α-cristobalite SiO2(101) with 4.9 Si-CH3 per nm², recoil ejection of O from the surface, O recoil perpendicular to and away from the surface, site 2.45 Å below the outermost atom, 2 O–Si surface bonds, cell area 1.63 nm², 0 K; r2SCAN molecular dynamics (remark: not checked against measurements); recoil ejection threshold 11.6 eV; threshold recoil energy divided by the unrelaxed removal energy 1.22
polar orthorhombic (Pca2_1) ZrO2, Al on 3.12% of cation sites, Ga on 3.12% of cation sites, compensating O vacancies on 1.56% of O sites, σ = 0, Zr30AlGaO63 SQS (one configuration), monodomain, direction 1 = longest axis, direction 3 = +P defined from the fluorite structure; r2SCAN meta-GGA (remark: not checked against measurements; functionals disagree widely); piezoelectric strain coefficient d33 -1.0 pm/V; d33,f with in-plane substrate clamping, along c -3.27 pm/V
decomposition of adsorbed CH3CH(CH3)NC(CH3)NC(CH2)CH3 to adsorbed CH3CH(CH3)NC(CH3)N and adsorbed CH3CCH2 on Al-terminated θ-CuAl2(001); harmonic transition-state theory on r2SCAN+rVV10//rev-vdW-DF2 (remark: the same calculation in rev-vdW-DF2 missed its lab check on barriers); log10(kf/s⁻¹) at 200 °C 3.4; log10(kf/s⁻¹) at 300 °C 5.3; log10(kf/s⁻¹) at 400 °C 6.6; log10 of the reverse rate coefficient in s⁻¹ per surface site at 300 °C, for unit coverages of the reacting species -7.6
gaseous AlCpH2, name: (cyclopentadienyl)dihydridoaluminium; ωB97X-D3(BJ); center-to-ligand d_min(Al–C) 2.228 Å; max. central atom-ligand distance d(Al-C) 2.335 Å; distance between the central Al atom and a coordinating H atom 1.589 Å; smallest Cp(centroid)–Al–H angle 120 deg; ∠(Cp–Al–H)_max 127 deg; angle subtended at Al by two H atoms 113 deg
ligand substitution [Ag(H2O)4]⁺ + NO3⁻ → [Ag(NO3)(H2O)3] + H2O in aqueous solution, ligand, in any protonation state: nitrate; ωB97M-V/SMD//B3LYP-D4 with 12 explicit outer waters (remark: this method missed its lab check; the method's mean absolute error on like measurements is 1.8 log units); lg K for complex formation at 25 °C -0.8; standard reaction Gibbs energy at 25 °C 4.3 kJ/mol
Cu (111), bare, reaction EtI → C2H4I* + H* (by C-H scission; EtI = iodoethane), A = 0.88 nm² per cell; optB88-vdW//r2SCAN+rVV10 (remark: r2SCAN+rVV10 missed its lab check on barriers; a lower path may exist); activation barrier relative to the adsorbed state 1.63 eV; ETS − E(separated reactants) 0.93 eV
Sc/Nb co-doped tetragonal ZrO2 (P42/nmc) with 6.25% Sc and 6.25% Nb on the cation sites, fully relaxed Zr28Sc2Nb2O64 supercell, one special quasi-random structure; DFT-LDA (remark: the same calculation in r2SCAN+rVV10 missed its lab check); εr^S (static, mean) 44.0; lowest principal static dielectric constant at constant strain 20.7; middle principal static relative permittivity at fixed strain 53.2; largest principal static relative permittivity ε^S 58.0
bare TiC(100), (dimethylamino)trimethylsilane adsorbed, 1.21 nm² cell, gas at 10 Pa; transition-state theory on rev-vdW-DF2//r2SCAN+rVV10 (remark: not checked against measurements); log10(θ) at adsorption-desorption equilibrium for the intact molecule, 250 °C, reactions ignored -6.6
wurtzite GaN in P6_3mc, no. 186, substitutional Sn on the Ga site (Sn_Ga), q = +1; r2SCAN meta-GGA (remark: such values missed their lab check); N 1s core-electron binding energy shift ΔCEBE referenced to defect-free bulk (initial-state model, mean of 3 atoms at a distance of 2.0 Å from the defect centre) 0.82 eV; initial-state N 1s core-level binding energy shift relative to the pristine crystal for an atom 2.1 Å from the defect center 0.83 eV; initial-state N 1s core-level binding energy shift relative to the pristine crystal for an atom 3.2 Å from the defect center 0.52 eV
HfSi in Pnma, no. 62, randomly located hafnium vacancy defects (V_Hf), defect-to-lattice-site ratio 6.2:100, corresponding to 12% of the hafnium positions; DFT (PBEsol); atomic RMSD from ideal lattice sites 0.08 Å; largest principal strain against the perfect crystal at equal volume (in any cell, uncertain by up to 2 points) 1.8 %
gaseous ReO2Br, name: bromodioxorhenium; ωB97M-V//ωB97X-D3(BJ); change in cation energy upon geometry optimization from the neutral structure -0.13 eV; anion energy change on optimisation from the neutral molecule's geometry -0.23 eV
4H-SiC(0001) with an overlayer of Al2O3, Si atom (bonded to 4 C at 1.86 to 1.95 Å; 1.5 Å into the 4H-SiC from the interface at the C face (000-1) of 4H-SiC) in a stack; PBEsol ΔSCF on HSE06 geometries (remark: atoms' shifts narrowly missed their lab check; one small model of the interface; the frozen core made Si's shifts 12% too large in test molecules); Si 2p CLS vs. mean BE inside 4H-SiC -0.10 eV; initial-state contribution to the Si 2p core-level shift relative to the mean line inside the 4H-SiC -0.15 eV; core-hole screening contribution to the Si 2p shift with respect to the average line in the interior of the 4H-SiC 0.05 eV